Computed values

Calculations on trigonal TiNb2SiC4 (P3m1, trigonal) with PBEsol yield a frequency of the lowest Γ-point optical mode (negative values denote imaginary frequencies) of 85.39 1/cm.

Calculations on Ge5Si3C2 (R3m) with PBEsol yield a frequency of the lowest Γ-point optical mode (negative values denote imaginary frequencies) of 53.46 1/cm.

With PBEsol, we obtain for tetragonal MgAs2 (I4122, tetragonal) (+5.4% shear strain between [110] and [001]) a frequency of the lowest Γ-point optical mode (negative values denote imaginary frequencies) of 73.06 1/cm, a lattice thermal conductivity at 300 K, averaged over x, y and z of 3.834 W/(m·K), a lattice thermal conductivity perpendicular to the c axis at 300 K of 3.207 W/(m·K), a κ_L along the c axis at 300 K of 5.088 W/(m·K) and a mean κ_lat of the monoisotopic crystal at T = 300 K of 3.856 W/(m·K).

Calculations on GeSi6C (R3m) (at 15 GPa) with r²SCAN yield a frequency of the lowest Γ-point optical mode (negative values denote imaginary frequencies) of 74.22 1/cm.